We ran HSE06 on the oxygen–hafnium complex (O_i–Hf_In) in ZnGaInO4 (P2/m) (Ga and Zn ordered in rows, charge 0, spin 1/2, on the In site with 6 O at a mean 2.19 Å, about Cs symmetry, nucleus: O with 1 O at 2.02 Å, 1 Zn at 2.07 Å, 1 Hf at 2.08 Å and 1 In at 2.08 Å, part of the defect and with the most spin, mean of 2 alike) (remark: this charge is never the stable one) and found that its smallest-magnitude principal value of the ¹⁷O hyperfine tensor is 16.7 MHz, its intermediate-magnitude principal value of the ¹⁷O hyperfine tensor is 18.0 MHz, its largest-magnitude principal value of the ¹⁷O hyperfine tensor is -228 MHz and its core contribution to the ¹⁷O Fermi contact term is 71.7 MHz.
We ran LDA on perovskite SrTiO3 with 3 Ba for Sr in 4 formula units (lowest arrangement found, (110) film at +2% biaxial strain, space group Pm, pseudocubic axes a ≤ b, single domain at 0 K and fixed strain) (remark: the same calculation in r2SCAN+rVV10 missed its lab check; for one orientation of the dopants; the cell is polar, so this may be a frozen ferroelectric's response; omits the quantum motion that keeps real SrTiO3 non-polar) and found that its minimum eigenvalue of the total (electronic + ionic) dielectric tensor is 35.3, its intermediate principal component of the diagonalized static dielectric tensor is 86.1 and its static dielectric constant κ along the highest-permittivity principal axis is 90.6.
When gaseous GaH(AsH3) (name: (arsine)hydridogallium) is calculated with ωB97M-V//ωB97X-D3(BJ) (remark: not checked against measurements), the first vertical ionization energy is 7.86 eV, the adiabatic ionization potential is 7.45 eV, the E(neutral) − E(anion) with both at the neutral equilibrium geometry is 0.06 eV, the adiabatic electron affinity E_ea is 0.14 eV and the anion vertical detachment energy is 0.26 eV.
We ran HSE06 on an yttrium dopant on a silicon site (YSi) in α-quartz SiO2 (P3_221) (charge 0, spin 1/2, about C1 symmetry, nucleus: Si with 4 O at 1.60 to 1.67 Å, 1.67 Å from the atom with the most spin) (remark: the isotropic part lacks core polarization) and found that its ²⁹Si principal hyperfine coupling constant (smallest in magnitude) is 36.9 MHz, its ²⁹Si principal hyperfine coupling constant (intermediate in magnitude) is 39.4 MHz and its ²⁹Si A-tensor eigenvalue of greatest magnitude is 39.8 MHz.
We ran r2SCAN+rVV10 on amorphous HfO2 with 6.7 × 10¹⁴ OH cm⁻² originally, after conversion of 1.7 × 10¹⁴ cm⁻² of them to Br (cell area 1.20 nm²) (remark: a rebuilt layer, which a real surface needn't reach; from a provisional projection; one patch of a glass that a learned potential made) and found that its average Hf-O back-bond ICOHP before surface modification (bonds that stay intact, surface Hf that receives 1 added Br) is -4.64 eV and its final-state average ICOHP of the unbroken back bonds to O of surface Hf atoms having 1 added Br neighbours is -4.51 eV.
We ran HSEsol on a zinc vacancy (VZn) in ZnO (global-minimum configuration found for each charge state) (remark: not checked against measurements) and found that its relaxation volume ΔV_rel of the 0 charge state is 3.1 Å3, its biaxial strain coefficient of the formation energy, (001) plane, tensile strain positive, charge state q = 0 is -28 meV/%, its lowest slope of formation energy vs. tensile strain among defect orientations, uniaxial stress along [100], charge 0 is -14 meV/% and its strain sensitivity of the defect formation energy under [100] uniaxial tensile stress, signed maximum over orientations (q = 0) is -4 meV/%.
We ran r2SCAN with HSE06 band edges on interstitial Co in 3C-SiC (F-43m) (remark: a lower state may be missing; less sure for a partly filled d or f shell; a charge may not be stable; an unsure finite-size correction) and found that its (3+/2+) triple donor level above the valence band is 0.18 eV and its (3+/2+) triple donor level below the conduction band is 2.05 eV.
We ran r2SCAN+rVV10 on the β-Si3N4(0001) surface bearing 6.0 OH and 6.0 NH per nm², with adsorbed SiH3(NiPr2) (molecular adsorption, coverage 0.67 nm⁻²) (remark: the surface is metastable, as it has a lower form) and found that its length of the shortest O-H···N H-bond, measured from the surface H atom to the acceptor is 1.73 angstrom, its largest change in Si–N bond distance upon adsorption is 0.036 angstrom and its largest change in C–N bond distance upon adsorption is 0.023 angstrom.